Simulation summary

Task: estimate the DFT (r2SCAN) result for MgHfCdB3 in #164.
Answer: D_calc 7.63 g/cm^3, signed distance to the hull of all other phases (positive above) 30 meV atom⁻¹, cohesion energy 5.19 eV atom⁻¹ and density of states at the Fermi level 0.16 per eV per atom